First-principles data

Within DFT-r2SCAN, a zinc-on-palladium substitution (ZnPd) (site 4 of 4) in Sc₃Pd₇ [P-1, triclinic] (on 1 of 21 sublattice sites) is found to have a density of states within about 0.4 eV of the Fermi level of 0.299 states/eV per atom.

Within TM, Hf2Pd [Fd-3m] is found to have a density of states within about 0.4 eV of the Fermi level of 1.016 states/eV per atom.

Within r2SCAN+SOC, a zinc-on-indium substitution (ZnIn) in Sc₄InC₂S [P-6m2, hexagonal] (on 1 of 4 sublattice sites) is found to have a density of states within about 0.4 eV of the Fermi level of 0.312 states/eV per atom.

BaZn₃Ga₄ [P4/mmm, tetragonal] was studied in DFT (LDA) (remark: doubtful), where its density of states within about 0.4 eV of the Fermi level equals 0.385 states/eV per atom.

Within DFT-r2SCAN, Sn₂SSe₂Te [Imm2, orthorhombic] is found to have a density of states within about 0.4 eV of the Fermi level of 0.148 states/eV per atom.

Within LAK, Ru₅Si [P2/m, monoclinic] is found to have a density of states within about 0.4 eV of the Fermi level of 0.995 states/eV per atom.

Within r2SCAN-L, a tin-on-silicon substitution (SnSi) in Ta₂Si (ditantalum silicide) [I4/mcm, tetragonal] (on 1 of 8 sublattice sites) is found to have a density of states within about 0.4 eV of the Fermi level of 0.599 states/eV per atom.

Within DFT-r2SCAN, Cu₂Sn₂P₃Sb [C2, monoclinic] is found to have a density of states within about 0.4 eV of the Fermi level of 0.407 states/eV per atom.

Cd substituting for Au in Pt3Au [C2/m] (1 in 9) was studied in DFT-HSE06, where its density of states within about 0.4 eV of the Fermi level equals 0.786 states/eV per atom.

Within DFT-PBEsol, Fe₃Co₂Ni₃ [P3m1, trigonal] is found to have a density of states within about 0.4 eV of the Fermi level of 1.280 states/eV per atom, a spin polarisation near the Fermi level of -24.13 %, a shear modulus (Hill average) of 76.47 GPa, a Young's modulus (Hill average) of 201.5 GPa, an elastic constant C11 of 297.4 GPa and an elastic constant C12 of 175.9 GPa.

Within r2SCAN+D3(BJ), La substituting for Ba in BaGa4 [I4/mmm] (1 in 5) is found to have a density of states within about 0.4 eV of the Fermi level of 0.235 states/eV per atom.

Within optPBE-vdW, a neutral vacancy on the hafnium sublattice (VHf) in HfAgZn [P4/nmm, tetragonal] (24 atoms per supercell) is found to have a density of states within about 0.4 eV of the Fermi level of 0.542 states/eV per atom.

ZrFe [Pm-3m, cubic] was studied in optPBE-vdW, where its density of states within about 0.4 eV of the Fermi level equals 0.705 states/eV per atom.

Within DFT-r2SCAN, a tin-on-titanium substitution (SnTi) (site 2 of 2) in Ti₄MnSe₈ [R-3m, rhombohedral] (on 1 of 16 sublattice sites) (remark: doubtful) is found to have a density of states within about 0.4 eV of the Fermi level of 0.423 states/eV per atom, a spin polarisation near the Fermi level of 28.28 % and a net spin moment of the cell of 25.57 μB.

MgIrZn₂ [I-4m2, tetragonal] was studied in DFT-PBEsol, where its density of states within about 0.4 eV of the Fermi level equals 0.363 states/eV per atom.

HfW₂TiO₈ [Cmm2, orthorhombic] was studied in DFT-PBEsol, where its density of states within about 0.4 eV of the Fermi level equals 0.434 states/eV per atom.

A hafnium-on-zirconium substitution (HfZr) in ZrTiMo₂C₄ [P-1, triclinic] (on 1 of 4 sublattice sites) was studied in DFT-r2SCAN, where its density of states within about 0.4 eV of the Fermi level equals 0.325 states/eV per atom.

Within r2SCAN+SOC, Sc3AgAl3Ge2 [P31m] is found to have a density of states within about 0.4 eV of the Fermi level of 0.455 states/eV per atom.

Within DFT-r2SCAN, a cadmium-on-germanium substitution (CdGe) in β-molybdenum digermanide (25% Cd substitution) is found to have a density of states within about 0.4 eV of the Fermi level of 0.543 states/eV per atom.

Sc₂NbZn [P4/mmm, tetragonal] was studied in HISS (remark: doubtful: the average over energy may be far from the value at the Fermi level itself, and can even change the other way), where its density of states within about 0.4 eV of the Fermi level equals 0.567 states/eV per atom.

Within DFT-r2SCAN, neutral nitrogen in an interstitial position (Nᵢ) in Mg₁₄SiSb [P-6m2, hexagonal] (32 atoms per supercell) is found to have a density of states within about 0.4 eV of the Fermi level of 0.337 states/eV per atom.

Within DFT-PBEsol, TaNbWAl₉ [Fmm2, orthorhombic] is found to have a density of states within about 0.4 eV of the Fermi level of 0.327 states/eV per atom.

MnCo₂Al [P4/mmm, tetragonal] was studied in r2SCAN+rVV10, where its density of states within about 0.4 eV of the Fermi level equals 0.645 states/eV per atom, its spin polarisation near the Fermi level equals 24.19 % and its largest spin moment on one atom equals 3.028 μB.

ScPtNiSn [F-43m, cubic] was studied in HSE12s, where its density of states within about 0.4 eV of the Fermi level equals 0.376 states/eV per atom.

Within SCAN+rVV10, Y₂AgNi₃Ge₄ [C222, orthorhombic] is found to have a density of states within about 0.4 eV of the Fermi level of 0.445 states/eV per atom.

CsCl-type RhIn [Pm-3m] was studied in DFT-HSE06, where its density of states within about 0.4 eV of the Fermi level equals 0.369 states/eV per atom.

A thallium-on-indium substitution (TlIn) (site 1 of 4) in In₄GaAlSb₆ [C2, monoclinic] (on 1 of 12 sublattice sites) was studied in HISS (remark: doubtful: the cells may differ in a second way, such as a distortion that only some of them made, so their differences needn't come from the stated change), where its density of states within about 0.4 eV of the Fermi level equals 0.334 states/eV per atom.

Sn₃Ge₇ [I-4m2, tetragonal] was studied in BEEF-vdW, where its density of states within about 0.4 eV of the Fermi level equals 0.108 states/eV per atom.

A phosphorus-on-selenium substitution (PSe) (site 2 of 2) in Sc₄Se₃S [Cmmm, orthorhombic] (on 1 of 12 sublattice sites) was studied in DFT-PBEsol, where its density of states within about 0.4 eV of the Fermi level equals 0.496 states/eV per atom.

Within HSE12s, a neutral vacancy on the nitrogen sublattice (VN) in In₄NPAs₂ [P-42m, tetragonal] (32 atoms per supercell) is found to have a density of states within about 0.4 eV of the Fermi level of 0.131 states/eV per atom.

A zinc-on-germanium substitution (ZnGe) (site 1 of 2) in HfCo₄Ge₆ [I-42m, tetragonal] (on 1 of 18 sublattice sites) was studied in GAM, where its density of states within about 0.4 eV of the Fermi level equals 0.505 states/eV per atom.

Sn substituting for Ge (next to 6 Ni and 3 Pd) in PdNiGe [P31m] (1 in 9) was studied in HISS, where its density of states within about 0.4 eV of the Fermi level equals 0.195 states/eV per atom.